CaEuPd4Tl2 in P-6m2 / r2SCAN / calculated band gap with SOC: 0.00 eV